When the complex formed by scandium incorporated on the hafnium sublattice and silicon incorporated on the hafnium sublattice (Sc_Hf–Si_Hf) in HfO2 (hafnium dioxide) in Pca21 (charge 0, spin 1/2, about C1 symmetry, nucleus: Hf with 7 O at 2.03 to 2.29 Å, 4.77 Å from the atom with the most spin) is calculated with DD-PBE0 on HSE06 geometries (remark: a lower, rearranged state exists; the electron may be partly the host's own), the net spin on the atom (in its Voronoi cell) is 0.000 electrons.
We ran r2SCAN+rVV10 on a single Na adatom on Si(100)-(2×1):Cl (1 Cl per Si dimer atom) (remark: may depend on the cell and k-mesh) and found that its distance to the nearest Cl atom (at its lowest site) is 2.74 Å, its height above the clean surface's outermost atom (at its lowest site) is -0.06 Å, its Bader charge (at its lowest site) is 0.90 e and its magnitude of its Hirshfeld spin moment (at its lowest site) is 0.00 μB.